Calculated properties

According to r2SCAN, K$_3$NaZn$_2$Ge$_2$ in #6 has an electron effective mass m$_e$* along the b direction of 0.34 m_0, an electron m* at 13° relative to [10$\bar{1}$] of 0.89 m_0 and an electron m* at 15° relative to [101] of 1.1 m_0.

At the r2SCAN level, Sc3Ag4Ge2Si2 in Immm (remark: metallic, and in good metals electrons carry most of the heat) shows a Pugh ratio (K/G) of 1.96, a speed of longitudinal sound waves of 5.27 km s⁻¹, a transverse elastic wave velocity v$_t$ of 2.90 km s⁻¹, a v$_m$ of 3.24 km s⁻¹, a Debye temperature of 368 K and a κ$_{min}$ of 0.90 W m⁻¹ K⁻¹.